| Compound | Space group | Functional | Maximum phonon energy [meV] |
|---|---|---|---|
| Ca2Ni3Cu | R-3m | DFT (r2SCAN) | 32 |
| A15 V3Ir | Pm-3n | DFT (r2SCAN) | 43 |
| Ta4NiP | P4/mcc | PBEsol + SOC | 49 |
| RhAuZn2 | P4/mmm | DFT (r2SCAN) | 27 |